DFT results

An Y-on-Zr substitution (YZr) (site 1 of 2) in a sheet of HfZr2TaS8 (substituted fraction x = 1/4) was studied in GGA-PBEsol, where its vacuum work function equals 5.35 eV.
Within GGA-PBE, a Nb2CN(001) slab in Pmmn (film thickness 6.3 Å) is found to have a vacuum work function of 3.08 eV.
a PtNiSi2(100) slab in Pmn21 (film thickness 5.2 Å) was studied in GGA-PBE, where its vacuum work function equals 4.67 eV.
A 2D sheet of WMoO6 in Amm2 (2-layer slab) was studied in r²SCAN (remark: doubtful), where its vacuum work function equals 8.97 eV.
A (110) surface slab of NiFe (~9 Å thick ({100} of the parent cubic lattice), outermost Fe replaced by Ru) was studied in LDA (remark: doubtful), where its vacuum work function equals 4.97 eV.
a TiSiGe(001) slab in P2/c (film thickness 12.0 Å) was studied in GGA-PBEsol, where its vacuum work function equals 4.75 eV.
Within LDA, a PdMg3(111) slab in Pm-3m (film thickness 7.2 Å) is found to have a vacuum work function of 3.72 eV.
The (010) surface of HfZrTiN3 in Imm2 (4.4 Å film) was studied in GGA-PBEsol, where its vacuum work function equals 2.66 eV.
a RuAl2(110) slab in I4/mmm (film thickness 8.9 Å) was studied in LDA, where its vacuum work function equals 4.49 eV.
Within WC, an As-on-Te substitution (AsTe) in a sheet of MoTe2 (molybdenum ditelluride) (x_As = 12.5%) (remark: doubtful) is found to have a vacuum work function of 4.93 eV.
A 2D sheet of SiTe2 (silicon ditelluride) in P-3m1 (2-layer slab) was studied in LDA, where its vacuum work function equals 5.04 eV.
A (100) surface slab of CoP (cobalt monophosphide) (thickness: approx. 8 Å) was studied in LDA, where its vacuum work function equals 5.33 eV.
a CoNiGeSi(001) slab in P21/m (film thickness 17.8 Å) was studied in PW91, where its vacuum work function equals 4.47 eV.
In the lab, Cd (hcp (A3), P63/mmc) shows a work function of 4.04 eV (photoelectric). Within GGA-PBEsol, a face-centered cubic cadmium(111) slab (film thickness 17.7 Å) is found to have a vacuum work function of 4.05 eV.
In experiments on In (phase not stated), the work function is 4.12 eV (polycrystal or average over low-index faces). Within GGA-PBE, a fcc indium(001) slab (film thickness 16.8 Å) is found to have a vacuum work function of 3.79 eV.
Within WC, a (111) film of MnNi3 (about 8 Å thick, with Pt for the outermost Ni) is found to have a vacuum work function of 5.52 eV.